| Compound | System | Method | Remark | Result |
|---|---|---|---|---|
| Cl atom loss from gaseous SbCl2Br to form SbClBr | - | PBE0-D3(BJ)//ωB97X-D3(BJ) | not checked against measurements | 0 K bond dissociation energy 3.32 eV |
| amorphous In-Ga-Zn oxide (In:Ga:Zn = 2:3:1) | O atom (bonded to 1 In and 2 Ga; 3.37 Å from the defect) at an O vacancy (charge +2; the missing O was bonded to 2 Ga and 1 Zn; nearest metals Zn at 1.6 Å, Ga at 2.4 Å, Ga at 2.7 Å, Zn at 3.5 Å and Ga at 3.5 Å) | r2SCAN | not checked against measurements; a learned potential made the glass; without the cell's charged background, about 0.2 eV higher per unit of positive charge; with the core hole its sign may differ | initial-state O 1s binding energy relative to the average for oxygen in the defect-free film -0.72 eV; initial-state ΔBE(O 1s) vs. the same atom without the defect 0.00 eV |